* tetragonal AlCrRhO$_{6}$ (space group P4$_{2}$nm), calculated at 300 K: r2SCAN frequency ω at which the normalized cumulative κ$_{L}$ of 100 nm grains reaches 50% 129 1/cm, frequency ω at which the normalized cumulative κ$_{L}$ of 100 nm grains reaches 90% 290 1/cm
* monoclinic Ca$_{2}$MgMnSe$_{4}$ (space group P2/m), calculated at 600 K: r2SCAN frequency ω at which the normalized cumulative κ$_{L}$ of 100 nm grains reaches 50% 74 1/cm, frequency ω at which the normalized cumulative κ$_{L}$ of 100 nm grains reaches 90% 157 1/cm
* tetragonal SrAu$_{2}$S$_{4}$ (space group I4$_{1}$/a), calculated at 600 K: r2SCAN frequency ω at which the normalized cumulative κ$_{L}$ of 100 nm grains reaches 50% 41 1/cm, frequency ω at which the normalized cumulative κ$_{L}$ of 100 nm grains reaches 90% 92 1/cm
* hexagonal La$_{3}$MnFeS$_{7}$ (space group P6$_{3}$), calculated at 600 K: r2SCAN frequency ω at which the normalized cumulative κ$_{L}$ of 100 nm grains reaches 50% 38 1/cm, frequency ω at which the normalized cumulative κ$_{L}$ of 100 nm grains reaches 90% 105 1/cm
* orthorhombic SrP$_{8}$N$_{14}$ (space group Cmcm), calculated at 600 K: r2SCAN frequency ω at which the normalized cumulative κ$_{L}$ of 100 nm grains reaches 50% 188 1/cm, frequency ω at which the normalized cumulative κ$_{L}$ of 100 nm grains reaches 90% 475 1/cm
* cubic yttrium oxyfluoride (space group F-43m), calculated at 600 K: r2SCAN frequency ω at which the normalized cumulative κ$_{L}$ of 100 nm grains reaches 50% 140 1/cm, frequency ω at which the normalized cumulative κ$_{L}$ of 100 nm grains reaches 90% 331 1/cm
* monoclinic CsCrCl$_{3}$ (cesium chromium trichloride) (space group C2/c), calculated at 300 K: r2SCAN+U+rVV10 frequency ω at which the normalized cumulative κ$_{L}$ of 100 nm grains reaches 50% 40 1/cm, frequency ω at which the normalized cumulative κ$_{L}$ of 100 nm grains reaches 90% 128 1/cm
* triclinic MgGaAlTe$_{3}$Se (space group P1), calculated at 300 K: r2SCAN+rVV10 frequency ω at which the normalized cumulative κ$_{L}$ of 100 nm grains reaches 50% 42 1/cm, frequency ω at which the normalized cumulative κ$_{L}$ of 100 nm grains reaches 90% 83 1/cm